Calculated properties

InVZr2 [P4/mmm] (on the lattice of Zr2TaIn) was studied in GGA-PBEsol, where its calculated Eg equals 0.00 eV.